Calculated properties

Within RPBE on r2SCAN geometries, the point defect Mn(W) in tungsten hemicarbide (W2C) (P-31m, no. 162) (rich limits from the elemental reference phases or the onset of spontaneous vacancy formation, neglecting secondary compound phases) (remark: not checked against measurements) is found to have a heat of solution of bulk manganese at the W-rich limit of -0.05 eV and a heat of solution of bulk manganese at the C-rich limit of -0.10 eV.
a supported Mg_4 cluster on bare m-HfO2(-111) (minimum-energy configuration found, non-reacted with the surface) was studied in rev-vdW-DF2 (remark: the same calculation in r2SCAN+rVV10 missed its lab check; the flat form isn't level), where its energy per atom relative to the bulk metal equals 0.44 eV, its per-atom atomization energy of the supported cluster, to free atoms and the bare surface equals 0.94 eV and its energy required to break up into separate 2- and 2-atom clusters on the surface equals 0.85 eV.
The etch step (*N)2(*NH)SiH + HCl(g) → (*N)2(*NH)SiCl + H2(g) (HCl replacing H) on NH2/NH-terminated β-Si3N4(0001) (6.0 NH2/nm², 6.0 NH/nm²) (simulation box with 1.50 nm² in-plane area) was studied in HSE06-D3(BJ)//r2SCAN+rVV10 with a ωB97M-V cluster correction (remark: not checked against measurements), where its reaction energy from separated reactants to separated products equals -1.03 eV, its ΔE (separated reactants → adsorbed products) equals -1.09 eV and its E_des of the gaseous product equals 0.06 eV.
Within HSE06, Mn on Si's site in 3C-SiC (F-43m) (3C polytype, charge +1, spin 1, about Td symmetry, nucleus: C with 4 Si at 1.88 to 1.89 Å, 3.62 Å from the atom with the most spin, mean of 12 alike) (remark: may be spin-contaminated) is found to have a ¹³C isotropic hyperfine parameter a_iso of 0.45 MHz, a b(¹³C) (where A∥ = a + 2b) of 0.57 MHz and a local spin population from Voronoi analysis of 0.000 electrons.